crystal & symmetry & case & method & remark & result \\
\hline
bare NiSi(010), in the setting Pnma, whose b is the shortest axis & - & Cl atom (bonded to Ta; Cl-Ta 2.35 Å) of intact adsorbed TaCl5, coverage 0.89 per nm² & r2SCAN ΔSCF on r2SCAN+rVV10 geometries & its lab check passed, but had no case like this; the thin slab distorts; the surface is metastable, as it has a lower form; at best metastable, as a reacted form is lower; a charge-transfer final state, so the main line may lie higher & Cl 2p3/2 binding energy (referenced to the Fermi level, calibrated to one measured line) 198.09 eV \\
clean (110) facet of W & - & reaction HfCp(NMe2)3 → Hf(NMe2)3* + C5H5* (HfCp(NMe2)3 = (cyclopentadienyl)tris(dimethylamido)hafnium), 1.13 nm² cell & rev-vdW-DF2//r2SCAN+rVV10 & r2SCAN+rVV10 missed its lab check on barriers; a higher saddle may lie on the way; crowded by its periodic images; the saddle may be that of another motion & apparent activation energy relative to the separated reactants -2.24 eV \\
InGaZnO$_{4}$ & P2/m & Zn-on-In antisite defect, Ga and Zn ordered in rows, charge -1, on the In site with 6 O at 2.15 to 2.21 Å & r2SCAN meta-GGA & - & Zn Bader charge (one atom, 0.0 Å from the defect center) 1.36 e; average partial charge from Bader analysis of 2 oxygen atoms 2.1 Å away from the defect center -1.28 e; average partial charge from Bader analysis of 4 oxygen atoms 2.2 Å away from the defect center -1.30 e; average partial charge from Bader analysis of 2 indium atoms 3.2 Å away from the defect center 1.94 e; average partial charge from Bader analysis of 4 indium atoms 3.3 Å away from the defect center 1.93 e; average partial charge from Bader analysis of 2 oxygen atoms 3.3 Å away from the defect center -1.30 e \\
bixbyite In2O3 & Ia-3 & P on O's site, net spin 1 μB at charge +4 and 0 μB at charge +3 & r2SCAN meta-GGA & it has rearranged away from the named sites; one charge is never the lowest (negative U); the host also self-traps holes; such energies were too low in their lab check & vertical photoionization energy for hole emission from charge state +4 1.34 eV \\
monoclinic ZrO2 & P21/c & B on O's site, on the 4e site with 3 Zr + 1 O neighbours at a mean 2.21 Å & r2SCAN meta-GGA & - & number of unpaired spins in charge state +5 0.0; number of unpaired spins in charge state +3 0.0; number of unpaired spins in charge state +1 0.0; number of unpaired spins in charge state 0 1; number of unpaired spins in charge state -1 0.0; number of unpaired spins in charge state -3 0.0 \\
a-Si$_{3}$N$_{4}$ slab terminated by NH$_{2}$ (4.3 nm⁻²) and NH (4.3 nm⁻²) & - & reaction N-H* + SiH3Me → N-SiH2Me* + H2 (SiH3Me = methylsilane), 1.16 nm² cell & r2SCAN+rVV10 & this method missed its lab check on barriers; its edge-sharing tetrahedra may be unusually reactive; one patch of a glass that a learned potential made; the slab has a lower form & surface reaction barrier starting from the adsorbed state 1.42 eV; apparent activation energy relative to the separated reactants 1.02 eV \\
TiN (100), bare & - & reaction HfCp2Cl2 → Hf(C5H5)Cl2* + C5H5* (HfCp2Cl2 = dichlorobis(cyclopentadienyl)hafnium), 1.16 nm² cell, gas at 10 Pa & transition-state theory on optB88-vdW//r2SCAN+rVV10 & r2SCAN+rVV10 missed its lab check on sticking probabilities; the path was followed in a higher electronic state & Arrhenius activation energy of the reaction from the adsorbed state at 250 °C 1.04 eV; log k (base 10, k in s⁻¹) for the surface reaction from the adsorbed state at 250 °C 2.6; decadic logarithm of the reverse reaction rate constant, k in s⁻¹, at 250 °C -6.5; decadic logarithm of the reaction probability per incident molecule at 250 °C -3.5 \\
gaseous TaF4(PH3) & - & name: tetrafluoro(phosphine)tantalum & ωB97M-V//ωB97X-D3(BJ) & not checked against measurements & adiabatic electron affinity (AEA) with the anion as a loose complex of fragments 1.72 eV \\